r2SCAN run on amorphous InGaZnO4, O atom (bonded to 2 In, 1 Ga and 1 Zn; 3.70 Å from the defect) at interstitial H (charge -1; as H on metal; nearest metals Zn at 1.7 Å, Zn at 1.8 Å, In at 2.2 Å, Zn at 2.5 Å and In at 3.2 Å) (remark: not checked against measurements; a learned potential made the glass; usually not the lowest form at this charge; without the cell's charged background, about 0.2 eV higher per unit of positive charge; with the core hole its sign may differ) finished: O 1s XPS binding energy shift (initial-state approximation) referenced to the mean of all O sites in the defect-free film = -0.03 eV, O 1s binding energy shift in the initial-state approximation, relative to the same atom without the defect = -0.23 eV
r2SCAN run on non-crystalline In–Ga–Zn oxide with [In]:[Ga]:[Zn] = 1:3:2, O atom (bonded to 2 Ga; 1.70 Å from the defect) at interstitial H (charge -1; as a hydroxyl; nearest metals Ga at 2.3 Å, Zn at 2.6 Å, Ga at 2.7 Å, Zn at 2.9 Å and Zn at 3.3 Å) (remark: not checked against measurements; a learned potential made the glass; metals trap two of the electrons, and in HSE06 such forms are almost never as stable as charge +1; without the cell's charged background, about 0.2 eV higher per unit of positive charge; with the core hole its sign may differ) finished: O 1s XPS binding energy shift (initial-state approximation) referenced to the mean of all O sites in the defect-free film = -0.27 eV, O 1s binding energy shift in the initial-state approximation, relative to the same atom without the defect = 0.16 eV
r2SCAN run on In-Ga-O in the amorphous phase (In:Ga at. ratio 1:5), O atom (neighbours Ga at 1.84 Å (which has 4 O), Ga at 1.88 Å (3 O), In at 2.14 Å (5 O); 2.81 Å from the defect) at interstitial H (charge -1; as H on metal; nearest metals Ga at 1.5 Å, Ga at 2.8 Å, Ga at 3.1 Å, Ga at 3.3 Å and In at 3.4 Å) (remark: not checked against measurements; a learned potential made the glass; usually not the lowest form at this charge; without the cell's charged background, about 0.2 eV higher per unit of positive charge; with the core hole its sign may differ) finished: O 1s XPS binding energy shift (initial-state approximation) referenced to the mean of all O sites in the defect-free film = -0.04 eV, O 1s binding energy shift in the initial-state approximation, relative to the same atom without the defect = -0.62 eV
r2SCAN run on In-Zn-O in the amorphous phase (In:Zn at. ratio 1:2), O atom (bonded to 2 In and 3 Zn; 3.35 Å from the defect) at an O vacancy (charge +2; the missing O was bonded to 3 In and 2 Zn; nearest metals Zn at 2.2 Å, In at 2.4 Å, In at 2.4 Å, Zn at 2.4 Å and In at 2.6 Å) (remark: not checked against measurements; a learned potential made the glass; without the cell's charged background, about 0.2 eV higher per unit of positive charge; with the core hole its sign may differ) finished: O 1s XPS binding energy shift (initial-state approximation) referenced to the mean of all O sites in the defect-free film = 0.18 eV, O 1s binding energy shift in the initial-state approximation, relative to the same atom without the defect = 0.16 eV
r2SCAN run on non-crystalline In–Ga–Zn oxide with [In]:[Ga]:[Zn] = 1:2:1, O atom (neighbours Ga at 1.80 Å (which has 4 O), Ga at 1.87 Å (4 O), Ga at 1.91 Å (5 O)), sample 1, generated by quenching, no defect introduced (remark: not checked against measurements; a learned potential made the glass) finished: O 1s XPS binding energy shift (initial-state approximation) referenced to the mean of all O sites in the defect-free film = 0.66 eV
r2SCAN run on non-crystalline In–Ga–Zn oxide with [In]:[Ga]:[Zn] = 1:3:6, O atom (bonded to 1 Ga and 2 Zn; 2.81 Å from the defect) at an O vacancy (charge 0; the missing O was bonded to 1 Ga and 2 Zn; nearest metals Zn at 1.6 Å, Ga at 1.6 Å, Zn at 2.2 Å, Zn at 2.6 Å and Ga at 3.3 Å) (remark: not checked against measurements; a learned potential made the glass; with the core hole its sign may differ) finished: O 1s XPS binding energy shift (initial-state approximation) referenced to the mean of all O sites in the defect-free film = -0.77 eV, O 1s binding energy shift in the initial-state approximation, relative to the same atom without the defect = 0.10 eV
r2SCAN run on amorphous In2O3, O atom (neighbours In at 2.08 Å (which has 5 O), In at 2.13 Å (5 O), In at 2.38 Å (6 O), In at 2.64 Å (6 O); 3.89 Å from the defect) at an O vacancy (charge 0; the missing O was bonded to 4 In; nearest metals In at 1.8 Å, In at 2.2 Å, In at 2.9 Å, In at 3.0 Å and In at 3.1 Å) (remark: not checked against measurements; a learned potential made the glass; it may ionize in a larger cell; includes a lasting rearrangement of the glass; with the core hole its sign may differ) finished: O 1s XPS binding energy shift (initial-state approximation) referenced to the mean of all O sites in the defect-free film = -0.03 eV, O 1s binding energy shift in the initial-state approximation, relative to the same atom without the defect = 0.64 eV
r2SCAN run on In-Zn-O in the amorphous phase (In:Zn at. ratio 1:3), O atom (bonded to 2 In and 2 Zn; 2.11 Å from the defect) at an O vacancy holding two H (charge +2; as one H on metal and a hydroxyl; the missing O was bonded to 3 In and 1 Zn; nearest metals Zn at 2.1 Å, In at 2.1 Å, In at 2.2 Å, In at 2.7 Å and Zn at 2.8 Å) (remark: not checked against measurements; a learned potential made the glass; without the cell's charged background, about 0.2 eV higher per unit of positive charge; with the core hole its sign may differ) finished: O 1s XPS binding energy shift (initial-state approximation) referenced to the mean of all O sites in the defect-free film = -0.01 eV, O 1s binding energy shift in the initial-state approximation, relative to the same atom without the defect = 0.10 eV